DFT results

Compound, Space group, Case, Functional, Remark, Result, lab value
tetragonal Pd7PbP2, No. 139, -, AM05, doubtful, mean density of states in a window of roughly ±0.2 eV centred on EF 0.428 states/eV per atom, -
Ag2MgZrSeS3, Pm, -, vdW-DF-cx, -, average volume per atom 21.3 Å³ per atom, -
tetragonal BaWO4, -, strained +6.75% in shear between [001] and [110], HSE06+BSE, -, binding energy Eb of the lowest-energy direct exciton 2.058 eV; photon energy of the first optically allowed exciton resonance 4.644 eV; index of refraction at 589 nm (excitons included) 1.921, "unstrained BaWO4 (tetragonal, I41/a): refractive index = 1.84 (at 1064 nm)"
cubic YB6, No. 221, uniaxially strained by +3% along [111], sX-LDA, -, calculated energy gap 0.00 eV, -
rhombohedral NaScS2, No. 166, -, GGA-PBEsol, -, calculated Eg (direct) 2.387 eV, -
tetragonal KNbO3, No. 99, -, TPSS, doubtful, mh* (harmonic average over directions) 1.495 m_e, -
BaHfS3, R-3, -, LDA, doubtful, mh* (harmonic average over directions) 0.682 m_e, -
tetragonal WAl8, No. 139, +2% (001) biaxial strain, r²SCAN, -, average volume per atom 15.9 Å³ per atom, -
monoclinic Ti2Ta2Cr2C3, No. 12, -, r²SCAN-L, -, mean density of states in a window of roughly ±0.2 eV centred on EF 0.418 states/eV per atom, -
monoclinic C6H9N3S2, No. 4, -2.4% (001) biaxial strain, r²SCAN+D3(BJ), -, lattice constant a 5.957 angstrom; cell length b 7.276 angstrom; unit-cell edge length c 10.21 angstrom; density ρ 1.406 g/cm³; mean nearest-neighbour (NN) spacing 1.177 angstrom; min. S–1NN distance 1.671 angstrom, -
Ba2LaTaO6, C2/m, +0.5% uniaxial strain along [100], r²SCAN, -, average volume per atom 16.2 Å³ per atom, -
cubic ZrMn4In, No. 216, uudd state, r²SCAN, -, net magnetic moment μ 0.00 Bohr magnetons per atom, -
cubic KIn6, No. 221, -, GGA-PBEsol, -, average volume per atom 46.1 Å³ per atom, -
Zn2Cd2S3Se, Pmm2, -, WC, -, average volume per atom 22.5 Å³ per atom, -
cubic IrIn2, No. 225, keeping the IrPb2 lattice, r²SCAN, -, C44 30.47 GPa; νH 0.263; polycrystalline P-wave velocity 3.084 km s⁻¹; shear sound speed (polycrystalline) 1.749 km s⁻¹; Debye characteristic temperature from elastic data 199.7 K, -
tetragonal V5ReFe4, No. 123, -, GGA-PBEsol, -, density ρ 9.256 g/cm³; mean nearest-neighbour (NN) spacing 2.483 angstrom; lattice constant a 2.908 angstrom; unit-cell edge length c 14.10 angstrom; mean distance between the rhenium site and the 8 closest atoms 2.561 angstrom, -